DFT results

At the HSE06 on r2SCAN geometries level, a Zn atom (with a share of the trapped electrons; neighbours O at 1.97, 2.09 and 2.11 Å; nearest metal Ga at 2.49 Å; 1.76 Å from the defect) at an O vacancy (charge 0; the missing O was bonded to 1 In, 1 Ga and 1 Zn; nearest metals Ga at 1.4 Å, Zn at 1.8 Å, In at 2.2 Å, Zn at 3.0 Å and In at 3.5 Å) in low-density a-InGaZnO₄ model with ρ = 5.24 g·cm⁻³ (remark: such values missed their lab check; a learned potential made the glass) shows a quadrupole coupling C_Q of ⁶⁷Zn of 27.7 MHz and a field-gradient asymmetry η of 0.75.
According to transition-state theory on ωB97M-V//r2SCAN+rVV10, H2 adsorbed on amorphous SiO₂ with 4.1 OH per nm² plus the O-MoOCl₃* groups left by O-H* + MoOCl₄ → O-MoOCl₃* + HCl (in-plane cell area 1.45 nm², pressure of the gas 10 Pa) (remark: not checked against measurements; one patch of a glass that a learned potential made; the slab has a lower form) has a log10 of the equilibrium fractional coverage by the intact molecule, ignoring reactions (250 °C) of -6.7.
At the rev-vdW-DF2 level, WO₂Br₂(ads) → WOBr₂(ads) + O(ads) on the W(110) surface (remark: this method missed its lab check; a bond is so stretched that an adsorbate may be little more than its pieces; the barrier may be far too high, as the path may not begin at the reactant's lowest pose; no saddle, as the path falls straight to the products; further bonds break past the saddle) shows an energy of the proposed path's top above the adsorbed reactant of 0.52 eV.
According to r²SCAN, selenium on the gold sublattice at the γ_us configuration for (111) slip by 1/6[112̄] in cubic Au (Fm3̄m, no. 225) (remark: not checked against measurements) has a segregation energy (on the site nearest the fault plane, negative if bound) of -0.123 eV and a change in the fault energy per 1% of sites (estimated for a dilute random solution) of -4.6 mJ/m².
According to r2SCAN ΔSCF on r2SCAN+rVV10 geometries, a surface Co atom (bonded to 7 Si, and to In of the adsorbate; 0.6 Å below the adsorbate-free surface's top heavy atom) beside reacted InCl3 (split into Cl2In (on Co and Si) and Cl (on Co and Si)) on clean Si-Co-Si trilayer-terminated CoSi₂(111) (coverage 0.91 × 10¹⁴ cm⁻²) (remark: its lab check passed, but had no case like this; its calibration, in a metal, may not carry over; other products may be lower) has a core-level Co 2p3/2 binding energy (from the Fermi level, calibrated to one measured line) of 778.39 eV.
According to ωB97X-D3(BJ), the saddle point for the gas-phase Nb(CH₃)₃Cl₂ + Si₂H₆ → Nb(SiH₃)(CH₃)₃Cl + SiH₃Cl silylation reaction (singlet PES) has a Nb-Cl distance (breaking bond) of 2.65 Å, a Nb-Cl Mayer bond order (breaking bond) of 0.49, a Si-Si distance (breaking bond) of 2.48 Å, a Si-Si Mayer bond order (breaking bond) of 0.61, a Nb-Si distance (forming bond) of 2.88 Å and a Nb-Si Mayer bond order (forming bond) of 0.46.
At the r2SCAN+rVV10 level, Mg-Si co-doped wurtzite AlN with 8.33% Mg and 8.33% Si on the cation sites ((0001) film, ε_xx = ε_yy = -1%, single SQS cell (Al₄₀Mg₄Si₄N₄₈)) shows a volume per cation site of 20.56 Å³, a c/a ratio of 1.628, a mean internal parameter u of 0.3789 and a mean in-plane stress (positive if tensile) of -4.9 GPa.
According to ωB97X-D3(BJ), gaseous ScO(OH) (name: hydroxooxoscandium) has a zero-point energy of 0.416 eV.
At the r2SCAN-D4//ωB97X-D3(BJ) level, the gas-phase ion-pair formation e⁻ + SbOBr → SbBr⁺ + O⁻ + e⁻ (remark: not checked against measurements) shows a thermochemical threshold energy at 0 K of 11.29 eV.
According to ωB97X-D3(BJ), the gas-phase reaction Si(CH3)3(N(CH3)2) + SiH3NHSiH3 → Si(CH3)3(N(SiH3)2) + HN(CH3)2 (second reactant: a molecular model of an imide bridge; surface modeled: silicon nitride) has a Si-N distance (reacting bond in the first reactant) of 1.74 Å, a Si-N Mayer bond order (reacting bond in the first reactant) of 1.07, a Hirshfeld charge on the Si in the first reactant of 0.41 e, a H-N distance (reacting bond in the second reactant) of 1.01 Å and a H-N Mayer bond order (reacting bond in the second reactant) of 0.91.
According to scalar-relativistic r2SCAN, an isolated pair of neutral B and Mg atoms (lowest electronic state found) has a highest occupied orbital energy (0.07 Å apart) of -7.75 eV, a highest occupied orbital energy (0.1 Å apart) of -7.42 eV, a highest occupied orbital energy (0.125 Å apart) of -7.29 eV, a highest occupied orbital energy (0.15 Å apart) of -7.22 eV, a highest occupied orbital energy (0.2 Å apart) of -7.12 eV and a highest occupied orbital energy (0.25 Å apart) of -5.87 eV.
According to HSE06, a Nb-for-Si substitution (Nb_{Si}) in zircon-type ZrSiO₄ (remark: less sure for a partly filled d or f shell; the host's gap may be too narrow; this method missed its lab check) has a transition level above valence band (+1/0) of 4.76 eV, a transition level below conduction band (+1/0) of 1.69 eV, a transition level above valence band (0/-1) of 5.59 eV and a transition level below conduction band (0/-1) of 0.86 eV.
According to PBEsol ΔSCF on r2SCAN+rVV10 geometries, a surface Zn atom (bonded to 4 O, and to Cl of the adsorbate; 1.0 Å below the adsorbate-free surface's top heavy atom) beside the adsorbed product of the step O-H* + MoO2Cl2 → O-MoO2Cl* + HCl on hydroxylated wz-ZnO(0001) (5.6 μ-OH nm⁻²) (coverage 0.92 × 10¹⁴ cm⁻²) (remark: its lab check passed, but had no case like this; the slab has an unscreened polarization field; the slab's own field lowers the top's lines by roughly 0.2 eV against the substrate's; the product may have lower forms) has a core-level Zn 2p3/2 binding-energy shift (relative to the substrate's own line) of 0.28 eV.
At the a collision-limit estimate on r2SCAN-D4//PBE0-D3(BJ) level, the gas-phase reaction In(iPr)Cl2 → InCl2 + iPr (remark: not checked against measurements) shows a log10 of an upper bound on the high-pressure rate constant in s⁻¹ (200 °C) of -2.5, a log10 of an upper bound on the high-pressure rate constant in s⁻¹ (300 °C) of 1.4 and a log10 of an upper bound on the high-pressure rate constant in s⁻¹ (400 °C) of 4.1.
According to r²SCAN, S substituting for Al at the Σ5 (310)[001] symmetric tilt grain boundary in NiAl with the CsCl structure (solute swapped for an Al atom 0.2 Å from the plane of the boundary, one per 0.78 nm² of boundary area) (remark: not checked against measurements; the solute relaxes over 1 Å off that site) has a segregation energy from a substitutional site in bulk NiAl (negative if bound) of -1.19 eV.
At the transition-state theory on RPBE with r2SCAN+rVV10's prefactor level, a single molybdenum adatom on a pseudomorphic tantalum monolayer on molybdenum (110) (remark: not checked against measurements; the added element's arrangement is assumed) shows a rate per path of hopping in the easiest direction (25 °C) of 19000 s⁻¹, a rate per path of hopping in the easiest direction (100 °C) of 800000 s⁻¹, a rate per path of hopping in the easiest direction (250 °C) of 5.7e+07 s⁻¹ and a rate per path of hopping in the easiest direction (400 °C) of 6.1e+08 s⁻¹.
According to harmonic transition-state theory on RPBE//rev-vdW-DF2, CH₃CH₂CH₂CH* → CH₃CH₂CH₂C* + H* on the Sc/Si-terminated ScSi(010) surface (lattice constants c < a < b) (remark: the program warned about an electronic state) has a log10 of the forward rate constant in s⁻¹ (200 °C) of 3.8, a log10 of the forward rate constant in s⁻¹ (300 °C) of 5.4, a log10 of the forward rate constant in s⁻¹ (400 °C) of 6.5 and a log10 of the backward rate constant in s⁻¹ (300 °C, per site at unit coverages) of 3.1.
At the RPBE on rescaled r2SCAN geometries level, a free-standing [100] nanowire (d = 0.79 nm) of cubic Mo₃Al (Pm3̄n, no. 223) (16 atoms/cell, cell formula Al₄Mo₁₂) (remark: this method missed its lab check on elements' work functions) shows a work function of 4.00 eV.
At the ωB97M-V//r2SCAN+rVV10 level, the ligand transfer F* + AlCl(CH3)2 → Cl* + AlF(CH3)2, which hands Cl to a top Hf atom (originally bonded to 5 F and 3 O) on fluorinated monoclinic HfO2(-111), with 18.3 F per nm² (1.31 nm² cell) (remark: not checked against measurements; the ligand ends on another atom; the starting site has a lower form; the surface is metastable, as it has a lower form) shows a reaction energy (from the separated reactants to the separated products) of 0.11 eV and a desorption energy of the gaseous product of 1.20 eV.
According to LDA on r2SCAN+rVV10 geometries, a free-standing (110) film of 8 cation layers cut from polar orthorhombic (Pca21) ZrO2 (polar axis c, with 2 H2O taken up on each face per 37 Å² cell) (remark: the same calculation in r2SCAN+rVV10 missed its lab check) has a surface energy (mean of both faces, relative to the crystal and free H2O at 0 K) of 0.0 J/m² and an energy change from the bare film (per H2O taken up, negative if favorable) of -2.017 eV.
At the HSE06 level, an As dangling bond (backed by one As, one Ga and one In) with added F near the interface of Al2O3 on As-terminated In0.5Ga0.5As(001) (0.9 Å beneath the top (001) surface of In₀.₅Ga₀.₅As, As-terminated, in contact with Al₂O₃, interface 1) (remark: one site in one model; the passivant doesn't stay bonded at the defect; the defect moves or rebonds away from this site) shows a net spin moment (charge state 0) of 0.00 μB, a length of the F atom's shortest bond, to Al (charge state 0) of 1.69 Å and an intrinsic atomic orbital (IAO) charge of the F atom (charge state 0) of -0.59 e.
At the r2SCAN-D4//ωB97X-D3(BJ) level, the gas-phase dissociative electron attachment e⁻ + CF3CH2I → CF3 + CH2I⁻ (parent molecule: 1,1,1-trifluoro-2-iodoethane) (remark: not checked against measurements) shows a thermochemical threshold energy at 0 K of 2.80 eV.
At the r2SCAN+rVV10//rev-vdW-DF2 level, the reaction Ti(N(CH3)2)2CpN* + H* → Ti(N(CH3)2)CpN* + HN(CH3)2* on N/Ti-terminated TiN(100) (remark: the same calculation in rev-vdW-DF2 missed its lab check) shows an activation barrier from the separately adsorbed reactants of 1.10 eV.
According to B2GP-PLYP-D3(BJ)//ωB97X-D3(BJ), the gas-phase dissociative ionization e⁻ + Sn(tBu)(NMe2) → Sn(tBu)⁺ + NMe2 + 2 e⁻ (remark: not checked against measurements) has a thermochemical threshold energy at 0 K of 9.20 eV.
At the r2SCAN with HSE06 band edges level, a Sn-for-Si substitution (Sn_{Si}) in 4H-SiC (Wyckoff 2b site with 4 C neighbours, mean distance 1.89 Å, under the most favourable growth conditions, Δμ_Sn = 0 eV and Δμ_Si = -0.59 eV relative to the elemental phases) (remark: not checked against measurements) shows a formation energy with Fermi level at valence band top (charge 0) of 2.44 eV and a formation energy with Fermi level in mid gap of 2.44 eV.
According to DD-RSH-CAM, As on Al's site in alpha-Al2O3 (R-3c) has a distance from the As atom to its nearest neighbour, O (charge -2) of 1.99 Å, a displacement of the As atom from the lattice site (charge -2) of 0.84 Å, a distance from the As atom to its nearest neighbour, O (charge -4) of 1.86 Å and a displacement of the As atom from the lattice site (charge -4) of 1.17 Å.
According to HSE06, cubic Rb₂SbBr₆ (Fm3̄m, no. 225) (relaxed using the r2SCAN functional) (remark: without dispersion, so weakly bound layers or chains may lie too far apart) has a mean Fermi velocity of 3.05 ×10⁵ m/s.
According to r2SCAN on r2SCAN+rVV10 geometries, 2H-WS2 (P63/mmc) with V on 4.17% of the W sites (7.7×10²⁰ cm⁻³) (bulk layered crystal, periodic array of neutral dopants, at the undoped r2SCAN+rVV10 lattice, no spin-orbit coupling) (remark: not checked against measurements) has a dopant scattering potential for holes (rms matrix element times cell volume, between states 0.66 Å⁻¹ apart and 0.67 eV from the band edge) of 81 eV Å³.
At the r2SCAN+rVV10 level, a surface Ru atom (bonded to O and 9 Ru, and to Si of the adsorbate; 1.0 Å below the adsorbate-free surface's top heavy atom; one of 2 alike) beside intact adsorbed SiH3 on Ru(0001)-p(2×2)-O (θ = 1/4, hcp sites) (coverage 0.99 × 10¹⁴ cm⁻²) (remark: at best metastable, as a reacted form is lower) shows a bond length Ru-O of 2.05 Å, a shortest bond length Ru-Ru of 2.57 Å, a longest bond length Ru-Ru of 2.85 Å and a bond length Ru-Si (to the adsorbate) of 2.45 Å.
According to GGA-PBEsol, Ca-Si co-doped wurtzite GaN with 16.7% Ca and 16.7% Si on the cation sites ((0001) film, ε_xx = ε_yy = +2%, single SQS cell (Ga₃₂Ca₈Si₈N₄₈)) (remark: not checked against measurements) has a static permittivity perpendicular to c (at fixed strain) of 12.20 and a static permittivity along c (at fixed strain) of 12.65.
At the CCSD(T)//ωB97X-D3(BJ) level, the gas-phase dissociative ionization e⁻ + HOCO → CO2 + H⁺ + 2 e⁻ (parent molecule: hydroxyformyl radical) (remark: not checked against measurements) shows a thermochemical threshold energy at 0 K of 13.55 eV.
According to r²SCAN, a Ga atom (bonded to 4 O; 3.02 Å from the defect) at an O vacancy (charge 0; the missing O was bonded to 1 In, 1 Ga and 2 Zn; nearest metals In at 1.4 Å, Zn at 1.8 Å, Zn at 2.6 Å, Ga at 3.0 Å and Ga at 3.6 Å) in amorphous phase of In-Ga-Zn-O with 3:1:2 cation stoichiometry (remark: such values missed their lab check; a learned potential made the glass) has a quadrupole coupling C_Q of ⁷¹Ga of -17.7 MHz and a field-gradient asymmetry η of 0.47.